DFT results

crystal, space group, system, functional, remark, result
RuW₄Ta₅, "P4/mmm, No. 123", "(110) surface, thickness t = 4.5 Å", r2SCAN, -, mean nearest-neighbour (NN) spacing 2.621 angstrom; vertical distance between the film's topmost and bottommost nuclei 2.239 angstrom; shortest nearest-neighbor distance 2.557 angstrom
ZnNiIrSr, "R3m, No. 160", "(112̄0) surface, thickness t = 4.2 Å", r2SCAN, -, mean nearest-neighbour (NN) spacing 2.489 angstrom; vertical distance between the film's topmost and bottommost nuclei 2.675 angstrom; shortest nearest-neighbor distance 2.274 angstrom
CuZrSiP, "P4/nmm, No. 129", -, r2SCAN+rVV10, doubtful, DOS near EF (about ±0.4 eV) 0.153 states/eV per atom
Pb₂CGe, "R3m, No. 160", -, PET-MAD-S 1.6 (machine-learned potential), -, E_form 0.97 eV/atom
In5GaTeSe5, P3m1, "Al substituting for Ga, 1 in 4", HSE06+D3(BJ), -, calculated largest energy gap near the Fermi level 0.958 eV; calculated HOMO-LUMO gap 0.958 eV
V₂Pd₃S₈, "P3̄m1, No. 164", -, mBEEF, -, average electron effective mass 0.85 m0
PtNiLa₂O₆, "C2/m, No. 12", "Al on the Ni site, 1/4 substitution", r2SCAN+rVV10, not the ground state, net spin magnetisation per cell 5 μ_B; largest atomic spin magnetic moment 1.530 μ_B
NbTaTi₂C₃, "R3m, No. 160", -, HSE06, doubtful: it includes the strain energy of another functional's geometry, E_form -0.82 eV/atom
NbAu2Ag, Cm, "neutral Nb vacancy, 36-atom cell", r2SCAN+SOC, -, DOS near EF (about ±0.4 eV) 0.533 states/eV per atom
ordered GaAs₀.₅Sb₀.₅, "Cm, No. 8", "Al on the Ga site (site 4 of 8), 1/24 substitution", HSE06, doubtful: the cell isn't fully relaxed, calculated HOMO-LUMO gap 0.153 eV
Cu₃Ni₃S₈, "R3̄m, No. 166", "neutral interstitial Ni, 28-atom host supercell", PBEsol, -, DOS near EF (about ±0.4 eV) 0.663 states/eV per atom
Y₈SiBi₃Te₄, "R3̄m, No. 166", -, HISS, -, DOS near EF (about ±0.4 eV) 0.299 states/eV per atom
Ba₅P₄, "Cmce, No. 64", "Cs on the Ba site (14-fold site), 1/20 substitution", HSE06, -, energy of substitution 2.16 eV
IrPdNi2Si2, P4mm, -, vdW-DF2, -, DOS near EF (about ±0.4 eV) 0.388 states/eV per atom
ordered SrZr₀.₅Ti₀.₅O₃, "C2/m, No. 12", "Rb on the Sr site, 1/6 substitution", PBEsol, -, energy of substitution 4.78 eV
SrBi2O4, C2/m, "Na substituting for Sr, 1 in 4", r2SCAN+D3(BJ)-ATM, -, net spin magnetisation per cell 1 μ_B; largest atomic spin magnetic moment 0.438 μ_B